{"compound": "Si–Ge bond cleavage in SiH(SiH₃)₂-GeH₃ (a cluster model of SiGe) by F⁻ in aqueous solution", "system": "3 further explicit waters, etchant at 1 mol/L, an alternative to the lowest path found, direct path with no adduct", "method": "PBE0-D3(BJ)/SMD//B3LYP-D4", "remark": "this method missed its lab check; ωB97M-V's barriers for Ge and SiGe are far above those from measured etch rates", "overall free-energy barrier ΔG‡ (25 °C, largest climb from the reactants or any earlier minimum) [kJ mol⁻¹]": 103.9}
{"compound": "the aqueous cleavage of the Si-O bond of Si(OSi(OH)3)F2-OSi(OH)3 (a cluster model of SiO2) by water", "system": "3 further explicit waters, in pure water, associative path", "method": "LC-ωPBE-D3(BJ)/SMD//B3LYP-D4", "remark": "this method missed its lab check", "overall free-energy barrier ΔG‡ (25 °C, largest climb from the reactants or any earlier minimum) [kJ mol⁻¹]": 38.0, "per-bond log10 TST rate (rate in s⁻¹) in water alone at T = 25 °C": 6.1}
{"compound": "Si–O bond cleavage in Si(OSiH₃)(OH)₂-OSiH₃ (a cluster model of SiO₂) by F⁻ in aqueous solution", "system": "3 further explicit waters, etchant at 1 mol/L, associative path", "method": "PBE0-D3(BJ)/SMD//B3LYP-D4", "remark": "this method missed its lab check", "overall free-energy barrier ΔG‡ (25 °C, largest climb from the reactants or any earlier minimum) [kJ mol⁻¹]": 67.0, "log10 k (Eyring, per bond, k in s⁻¹, 25 °C, 1 M etchant)": 1.1}
{"compound": "Ge-Ge bond cleavage by HF in the germanium cluster model GeH(OH)₂-GeH₃ in water", "system": "3 further explicit waters, etchant at 1 mol/L, associative path", "method": "r2SCAN-D4/SMD//B3LYP-D4", "remark": "this method missed its lab check; ωB97M-V's barriers for Ge and SiGe are far above those from measured etch rates", "overall free-energy barrier ΔG‡ (25 °C, largest climb from the reactants or any earlier minimum) [kJ mol⁻¹]": 133.4, "log10 k (Eyring, per bond, k in s⁻¹, 25 °C, 1 M etchant)": -10.6}
{"compound": "aqueous cleavage of the Si-H bond of Si-H at a corner of a ten-atom cage cut from silicon and capped with H, as on a (111) face (a cluster model of silicon) by OH⁻", "system": "3 further explicit waters, etchant at 1 mol/L, associative path", "method": "ωB97M-V/C-PCM//B3LYP-D4", "remark": "this method missed its lab check", "overall free-energy barrier ΔG‡ (25 °C, largest climb from the reactants or any earlier minimum) [kJ mol⁻¹]": 90.7, "log10 k (Eyring, per bond, k in s⁻¹, 25 °C, 1 M etchant)": -3.1}
{"compound": "Ge–H oxidation reaction of GeH₂(GeH₃)-H (a model cluster for germanium) with the HO₂⁻ ion in aqueous solution", "system": "3 further explicit waters, etchant at 1 mol/L, one-step oxidation", "method": "r2SCAN-D4/SMD//B3LYP-D4", "remark": "this method missed its lab check; B3LYP-D4 and ωB97M-V disagree, so the saddle may be misplaced; ωB97M-V's barriers for Ge and SiGe are far above those from measured etch rates", "overall free-energy barrier ΔG‡ (25 °C, largest climb from the reactants or any earlier minimum) [kJ mol⁻¹]": 82.8, "log10 k (Eyring, per bond, k in s⁻¹, 25 °C, 1 M etchant)": -1.7}
{"compound": "reaction in water of the HF₂⁻ anion with the silicon nitride model compound Si(OH)₃-N(SiH₃)₂ to break the Si–N bond", "system": "3 further explicit waters, etchant at 1 mol/L, an alternative to the lowest path found, associative path", "method": "DLPNO-CCSD(T)/CBS//B3LYP-D4 plus ωB97M-V/SMD solvation", "remark": "this method missed its lab check; ωB97M-V's Si-N barriers are far below those from measured etch rates", "overall free-energy barrier ΔG‡ (25 °C, largest climb from the reactants or any earlier minimum) [kJ mol⁻¹]": 75.6}
{"compound": "HF-mediated splitting of the Hf–O bond in the Hf(OH)₃-OSi(OH)₃ cluster model of hafnium silicate in aqueous media", "system": "3 further explicit waters, etchant at 1 mol/L, an alternative to the lowest path found, a path on which the metal first binds the new group", "method": "r2SCAN-D4/SMD//B3LYP-D4", "remark": "this method missed its lab check; the metal has fewer neighbors than in many solids, so may react far more easily than its film; the metal may hold too few waters; ωB97M-V's barriers on metals are below measured ones; forms with a further bridge, which can be much lower, were left out", "overall free-energy barrier ΔG‡ (25 °C, largest climb from the reactants or any earlier minimum) [kJ mol⁻¹]": 60.1}
{"compound": "aqueous oxidation of the Si-H bond of Si(OSiH3)3-H (a cluster model of silicon's native oxide) by H2O2 with NH3", "system": "3 further explicit waters, etchant at 1 mol/L, its parts already together, multistep oxidation", "method": "PBE0-D3(BJ)/SMD//B3LYP-D4", "remark": "this method missed its lab check", "overall free-energy barrier ΔG‡ (25 °C, largest climb from the reactants or any earlier minimum) [kJ mol⁻¹]": 75.3, "log₁₀(k_TST/s⁻¹) per bond (25 °C, [preassociated etchant] = 1 M)": -0.4}
{"compound": "H₃PO₄-promoted aqueous hydrolysis of the Si-Si bond of Si(SiH₃)(OH)₂-SiH₃ (Si cluster model)", "system": "3 further explicit waters, etchant at 1 mol/L, an alternative to the lowest path found, associative path", "method": "PBE0-D3(BJ)/SMD//B3LYP-D4", "remark": "this method missed its lab check", "overall free-energy barrier ΔG‡ (25 °C, largest climb from the reactants or any earlier minimum) [kJ mol⁻¹]": 90.0}
{"compound": "water attack facilitated by NH₃(aq) on the SiN_x model cluster Si(NH₂)₂F-NHSiH₃ with rupture of the Si–N bond", "system": "3 further explicit waters, etchant at 1 mol/L, associative path", "method": "r2SCAN-D4/SMD//B3LYP-D4", "remark": "this method missed its lab check; probably overstates the barrier, as another protonated group would leave first; another path, with a much lower barrier, may be taken instead; ωB97M-V's Si-N barriers are far below those from measured etch rates", "overall free-energy barrier ΔG‡ (25 °C, largest climb from the reactants or any earlier minimum) [kJ mol⁻¹]": 45.8, "log10 k (Eyring, per bond, k in s⁻¹, 25 °C, 1 M etchant)": 4.8}
{"compound": "Si–O bond-breaking reaction of SiH(SiH₃)₂-OH (a cluster representing silicon) with H₃PO₄ in water", "system": "3 further explicit waters, etchant at 1 mol/L, an alternative to the lowest path found, associative path", "method": "ωB97M-V/SMD//B3LYP-D4", "remark": "this method missed its lab check; rough, as a constrained structure stands in for a saddle", "overall free-energy barrier ΔG‡ (25 °C, largest climb from the reactants or any earlier minimum) [kJ mol⁻¹]": 58.3}
{"compound": "Ge(OSiH₃)₃-SiH₃ + HF₂⁻(aq) (Ge–Si cleavage, cluster model of SiGe under native oxide)", "system": "3 further explicit waters, etchant at 1 mol/L, an alternative to the lowest path found, associative path", "method": "r2SCAN-D4/SMD//B3LYP-D4", "remark": "this method missed its lab check; ωB97M-V's barriers for Ge and SiGe are far above those from measured etch rates", "overall free-energy barrier ΔG‡ (25 °C, largest climb from the reactants or any earlier minimum) [kJ mol⁻¹]": 147.4}
{"compound": "Si-O scission by HF with HOAc (aqueous, SiO₂ modeled as the cluster Si(OSiH₃)₂F-OSiH₃)", "system": "3 further explicit waters, etchant at 1 mol/L, its parts already together, associative path", "method": "ωB97M-V/C-PCM//B3LYP-D4", "remark": "this method missed its lab check", "overall free-energy barrier ΔG‡ (25 °C, largest climb from the reactants or any earlier minimum) [kJ mol⁻¹]": 58.2, "log₁₀(k_TST/s⁻¹) per bond (25 °C, [preassociated etchant] = 1 M)": 2.6}
{"compound": "HF-assisted B–F bond hydrolysis in aqueous [B(OH)F₂-F]⁻", "system": "3 further explicit waters, etchant at 1 mol/L, an alternative to the lowest path found, direct path with no adduct", "method": "PBE0-D3(BJ)/SMD//B3LYP-D4", "remark": "this method missed its lab check", "overall free-energy barrier ΔG‡ (25 °C, largest climb from the reactants or any earlier minimum) [kJ mol⁻¹]": 97.6}
{"compound": "the aqueous cleavage of the Ge-Si bond of Ge(SiH3)2F-SiH3 (a cluster model of SiGe) by water", "system": "3 further explicit waters, in pure water, an alternative to the lowest path found, direct path with no adduct", "method": "ωB97M-V/SMD//B3LYP-D4", "remark": "this method missed its lab check; ωB97M-V's barriers for Ge and SiGe are far above those from measured etch rates", "overall free-energy barrier ΔG‡ (25 °C, largest climb from the reactants or any earlier minimum) [kJ mol⁻¹]": 171.0}
{"compound": "Si–Ge bond cleavage in Si(GeH₃)(OH)₂-GeH₃ (SiGe cluster model) by OH⁻ and N(CH₃)₄⁺ in aqueous solution", "system": "3 further explicit waters, etchant at 1 mol/L, its parts already together, associative path", "method": "PBE0-D3(BJ)/SMD//B3LYP-D4", "remark": "this method missed its lab check; ωB97M-V's barriers for Ge and SiGe are far above those from measured etch rates", "overall free-energy barrier ΔG‡ (25 °C, largest climb from the reactants or any earlier minimum) [kJ mol⁻¹]": 57.3, "log₁₀(k_TST/s⁻¹) per bond (25 °C, [preassociated etchant] = 1 M)": 2.8}
{"compound": "Si-O bond-breaking reaction in wet etching of borosilicate glass (modeled as a SiF₃-OB(OH)₂ cluster) by aqueous HF", "system": "3 further explicit waters, etchant at 1 mol/L, associative path", "method": "ωB97M-V/SMD//B3LYP-D4", "remark": "this method missed its lab check", "overall free-energy barrier ΔG‡ (25 °C, largest climb from the reactants or any earlier minimum) [kJ mol⁻¹]": 29.7, "log10 k (Eyring, per bond, k in s⁻¹, 25 °C, 1 M etchant)": 7.6, "base-10 logarithm of the second-order rate constant per bond in L/(mol·s) from the Eyring equation at 25 °C and infinite dilution": 7.6}
{"compound": "aqueous cleavage of the Si-O bond of C6H18O3Si3 (SMILES C[Si]1(C)O[Si](C)(C)[O:2][Si:1](C)(C)O1, between its mapped atoms) by water", "system": "3 further explicit waters, in pure water, direct path with no adduct", "method": "ωB97M-V/C-PCM//B3LYP-D4", "remark": "this method missed its lab check", "overall free-energy barrier ΔG‡ (25 °C, largest climb from the reactants or any earlier minimum) [kJ mol⁻¹]": 156.0, "per-bond log10 TST rate (rate in s⁻¹) in water alone at T = 25 °C": -14.5}
{"compound": "the aqueous oxidation of the Ga-P bond of GaCl2(H2O)-PH2 (a cluster model of GaP) by Br2", "system": "3 further explicit waters, etchant at 1 mol/L, multistep oxidation", "method": "ωB97M-V/SMD//B3LYP-D4", "remark": "this method missed its lab check; the metal has fewer neighbors than in many solids, so may react far more easily than its film; the metal may hold too few waters; ωB97M-V's barriers on metals are below measured ones", "overall free-energy barrier ΔG‡ (25 °C, largest climb from the reactants or any earlier minimum) [kJ mol⁻¹]": 37.1, "log10 k (Eyring, per bond, k in s⁻¹, 25 °C, 1 M etchant)": 6.3}
{"compound": "OH⁻-induced Si–O bond scission in Si(CH₃)₂(OH)–OSiH₃ (low-k OSG cluster model) in aqueous solution", "system": "3 further explicit waters, etchant at 1 mol/L, associative path", "method": "LC-ωPBE-D3(BJ)/SMD//B3LYP-D4", "remark": "this method missed its lab check", "overall free-energy barrier ΔG‡ (25 °C, largest climb from the reactants or any earlier minimum) [kJ mol⁻¹]": 67.0, "log10 k (Eyring, per bond, k in s⁻¹, 25 °C, 1 M etchant)": 1.1}
{"compound": "Ge-Ge bond-breaking step in germanium etching by aqueous F⁻ (cluster model GeHF₂-GeH₃)", "system": "3 further explicit waters, etchant at 1 mol/L, associative path", "method": "r2SCAN-D4/SMD//B3LYP-D4", "remark": "this method missed its lab check; B3LYP-D4 and ωB97M-V disagree, so the saddle may be misplaced; ωB97M-V's barriers for Ge and SiGe are far above those from measured etch rates", "overall free-energy barrier ΔG‡ (25 °C, largest climb from the reactants or any earlier minimum) [kJ mol⁻¹]": 113.9, "log10 k (Eyring, per bond, k in s⁻¹, 25 °C, 1 M etchant)": -7.2}
{"compound": "aqueous cleavage of the Si-O bond of SiF2-O in the ring SiF2O(SiH2O)4 (a cluster model of SiO2) by water", "system": "3 further explicit waters, in pure water, associative path", "method": "PBE0-D3(BJ)/SMD//B3LYP-D4", "remark": "this method missed its lab check", "overall free-energy barrier ΔG‡ (25 °C, largest climb from the reactants or any earlier minimum) [kJ mol⁻¹]": 42.7, "per-bond log10 TST rate (rate in s⁻¹) in water alone at T = 25 °C": 5.3}
{"compound": "aqueous cleavage of the B-O bond of B(OH)2-OH by H2O2 (keeping its O-O bond)", "system": "3 further explicit waters, etchant at 1 mol/L, associative path", "method": "DLPNO-CCSD(T)/CBS//B3LYP-D4 plus ωB97M-V/SMD solvation", "remark": "this method missed its lab check", "overall free-energy barrier ΔG‡ (25 °C, largest climb from the reactants or any earlier minimum) [kJ mol⁻¹]": 69.4, "log10 k (Eyring, per bond, k in s⁻¹, 25 °C, 1 M etchant)": 0.6}